Q: What does HSE12s give for orthorhombic BaGaGePtSn in No. 39?
A: The mean density of states in a window of roughly ±0.4 eV centred on EF is 0.295 states/eV per atom.

Q: What does r2SCAN+rVV10 give for Fe incorporated on the Cr sublattice in cubic CrRh3 in No. 221 (site fraction 1/8)?
A: The mean density of states in a window of roughly ±0.4 eV centred on EF is 0.971 states/eV per atom, the spin polarization ratio near the Fermi energy is 25.05 %, the net spin magnetic moment per cell is 14.68 μ_B and the largest atomic spin magnetic moment is 3.325 μ_B.

Q: What does HSE give for Cu incorporated on the Ti sublattice in CsCl-type RuTi (Cu doping level: 25%)?
A: The mean density of states in a window of roughly ±0.4 eV centred on EF is 0.544 states/eV per atom.

Task: estimate the GGA-PBEsol result for tetragonal Cd6MnNi in No. 123.
Answer: mean density of states in a window of roughly ±0.4 eV centred on EF 0.441 states/eV per atom, spin polarization ratio near the Fermi energy -21.00 % and largest atomic spin magnetic moment 3.640 μ_B

Q: What does GGA-PBEsol give for orthorhombic Co4Ni3Pt in No. 51?
A: The mean density of states in a window of roughly ±0.4 eV centred on EF is 1.139 states/eV per atom, the spin polarization ratio near the Fermi energy is -67.30 % and the largest atomic spin magnetic moment is 1.754 μ_B.

Q: What does AM05 give for tetragonal In2Mg6Sr in No. 123?
A: The mean density of states in a window of roughly ±0.4 eV centred on EF is 0.427 states/eV per atom.

Task: estimate the r2SCAN+rVV10 result for Zn incorporated on the Al sublattice in cubic AlNi7 in No. 225 (site fraction 1/4).
Answer: mean density of states in a window of roughly ±0.4 eV centred on EF 0.973 states/eV per atom, spin polarization ratio near the Fermi energy -61.44 %, net spin magnetic moment per cell 15.65 μ_B and largest atomic spin magnetic moment 0.802 μ_B

Task: estimate the r²SCAN result for trigonal MoN2Ta3 in No. 156.
Answer: mean density of states in a window of roughly ±0.4 eV centred on EF 0.497 states/eV per atom